Simulation summary

Task: estimate the DFT (r2SCAN) result for BaIr₂GeB in I4mm.
Answer: formation enthalpy -0.6 eV atom⁻¹

Q: What does DFT (r2SCAN) give for BiZrTaO₆ in P-31c?
A: The formation enthalpy is -2.8 eV atom⁻¹.

Q: What does DFT (r2SCAN) give for Ca₂Ni₄SnSi in P-3m1?
A: The formation enthalpy is -0.4 eV atom⁻¹.

Task: estimate the DFT (r2SCAN) result for LaHfCo₁₀ in Pmmm.
Answer: formation enthalpy 0.0 eV atom⁻¹

Task: estimate the DFT (r2SCAN) result for TiWMn in Cmcm.
Answer: formation enthalpy 0.0 eV atom⁻¹

Q: What does r2SCAN+rVV10 give for RbTl₂I₃ in I4/mmm?
A: The formation enthalpy is -1.0 eV atom⁻¹.

Task: estimate the r2SCAN+rVV10 result for Li₃BiBr₆ in C2.
Answer: formation enthalpy -1.4 eV atom⁻¹

Q: What does r2SCAN+rVV10 give for Mg₃CdTe₄ in P-43m?
A: The formation enthalpy is -0.9 eV atom⁻¹.

Task: estimate the r2SCAN+rVV10 result for C15H18O2S in P21.
Answer: formation enthalpy -0.1 eV atom⁻¹

Task: estimate the r2SCAN+rVV10 result for CsMgAsS₃ in P2₁/m.
Answer: formation enthalpy -1.0 eV atom⁻¹

Task: estimate the DFT (r2SCAN) result for W₅Mo₃ in P4/mmm.
Answer: formation enthalpy 0.0 eV atom⁻¹

Q: What does r2SCAN+U+rVV10 give for Rb₂VCl₄F₂ in C2/m?
A: The formation enthalpy is -2.3 eV atom⁻¹.

Task: estimate the r2SCAN+U result for Tl₃MoF₇ in Cm.
Answer: formation enthalpy -2.3 eV atom⁻¹

Q: What does DFT (r2SCAN) give for ZrRhCu in Cmcm?
A: The formation enthalpy is -0.6 eV atom⁻¹.

Task: estimate the r2SCAN+rVV10 result for Rb2KCu2Br7 in I4/mmm.
Answer: formation enthalpy -1.2 eV atom⁻¹

Q: What does r2SCAN+U give for Ag₂Mn₂Fe(PO₄)₃ in C2?
A: The formation enthalpy is -2.1 eV atom⁻¹.

Q: What does DFT (r2SCAN) give for Na₆CdO₄ in P4₂/nmc?
A: The formation enthalpy is -1.4 eV atom⁻¹.

Q: What does DFT (r2SCAN) give for Hf₂CoIn in C2/m?
A: The formation enthalpy is -0.3 eV atom⁻¹.

Task: estimate the DFT (r2SCAN) result for K₃Sr₂RuO₆ in C2/m.
Answer: formation enthalpy -2.0 eV atom⁻¹

Q: What does DFT (r2SCAN) give for Mg₆Rh₂Ag in P-3m1?
A: The formation enthalpy is -0.3 eV atom⁻¹.

Q: What does DFT (r2SCAN) give for V₂Ni₂₁B₆ in Fm-3m?
A: The formation enthalpy is -0.3 eV atom⁻¹.

Task: estimate the DFT (r2SCAN) result for Mg₆Pt₅Ag in P2/m.
Answer: formation enthalpy -0.8 eV atom⁻¹

Task: estimate the DFT (r2SCAN) result for Rh₄Zn in I4/m.
Answer: formation enthalpy -0.1 eV atom⁻¹

Task: estimate the DFT (r2SCAN) result for YMg₃Rh₄ in P4/mmm.
Answer: formation enthalpy -0.6 eV atom⁻¹